{"compound": "reaction Si(OH)₃-OGa(OH)₂(H₂O) + HF₂⁻ (aqueous Si–O cleavage, Ga silicate cluster model)", "system": "3 extra explicit H2O, [etchant] = 1 M, associative pathway", "method": "ωB97M-V/C-PCM//B3LYP-D4", "remark": "this method missed its lab check; the metal has fewer neighbors than in many solids, so may react far more easily than its film; the metal may hold too few waters; forms with a further bridge, which can be much lower, were left out", "Gibbs energy barrier at 25 °C (largest rise from the reactants or any minimum reached first) [kJ/mol]": 41.7, "log10 of the Eyring rate per bond in s⁻¹ (25 °C, 1 mol/L of etchant)": 5.5}